First-principles data

[PBEsol] ordered AlAs0.5Sb0.5 (R3m), under uniaxial strain of +3% in the [0001] direction: calculated direct gap Eg,dir = 0.340 eV
[r2SCAN+D3(BJ)] Lu1 O3 Y1 (P21/m): calculated direct gap Eg,dir = 2.624 eV